DFT results

According to DFT-HSE06, CoSnO3 (R-3) has a lattice parameter a of 5.294 Å, a c lattice constant of 14.09 Å, a mass density of 6.575 g/cm3, an average distance from each atom to its closest neighbor of 2.036 Å, a minimum first-shell coordination distance d<sub>min</sub> of Co of 2.061 Å and a distance from cobalt to the furthest atom in its first coordination sphere of 2.242 Å.

At the DFT-PBEsol level, rhombohedral PbLaPSe (R3m, #160) shows a θ<sub>D</sub>^el of 230.9 K.

According to MACE-MPA-0+D3(BJ) (machine-learned potential), SrYAuS3 (Cmcm) has a ΔH<sub>f</sub> of -1.7 eV atom⁻¹.

According to mBEEF, SrGe2I6 (C2/m) (-2% biaxial strain in the (001) plane) (remark: doubtful) has a directional harmonic mean hole mass ⟨1/m<sub>h</sub>*⟩⁻¹ of 1.068 m0.

At the DFT-PBEsol level, Ca3IrO6 (Fm-3m) (remark: doubtful) shows a reflectance at 589 nm of 30.52 %, a real part of the complex refractive index at 589 nm of 2.271, an Im(ñ) at 589 nm of 1.541, a real part of the complex refractive index at 193 nm of 2.563 and an Im(ñ) at 193 nm of 1.889.

At the MACE-MPA-0 (machine-learned potential) level, Nb2Cu3Ni (P63/mmc) shows a G<sub>H</sub> of 64.68 GPa, a Hill Young's modulus E<sub>H</sub> of 172.5 GPa, an elastic stiffness c11 of 260.7 GPa, an elastic stiffness c12 of 140.1 GPa, an elastic stiffness c13 of 122.4 GPa and an elastic stiffness c33 of 259.3 GPa.

At the PBEsol+DMFT level, orthorhombic Ti<sub>5</sub>Ir<sub>6</sub>Cu (Immm, #71) shows a largest persistent d-electron local moment in the paramagnet of 0.110 μB, a highest instantaneous on-site magnetic moment of the d electrons of 1.561 μB and a quasiparticle mass enhancement of 1.093.

At the DFT (LDA) level, tetragonal ZnCoS<sub>2</sub> (P-4m2, #115) (in the ZnCoSe<sub>2</sub> lattice) shows a calculated VBM–CBM gap of 0.0 eV.

At the DFT-r2SCAN level, Ga4N2PSb (Amm2) shows a ΔH<sub>f</sub> of -0.1 eV atom⁻¹.

According to WC, monoclinic LiBiO<sub>2</sub> (P2<sub>1</sub>/m, #11) (remark: doubtful) has a directional harmonic mean hole mass ⟨1/m<sub>h</sub>*⟩⁻¹ of 1.378 m0.

According to PET-OMat-S (machine-learned potential), tetragonal Fe<sub>2</sub>Co<sub>9</sub>Cu (P4/mmm, #123) has a bulk modulus B<sub>0</sub> of 184 GPa.

According to HSE06+D3(BJ), trigonal W<sub>3</sub>NbS<sub>2</sub>Se<sub>4</sub>Te<sub>2</sub> (P3m1, #156) (remark: doubtful: it includes the strain energy of another functional's geometry) has a ΔH<sub>f</sub> of -0.6 eV atom⁻¹.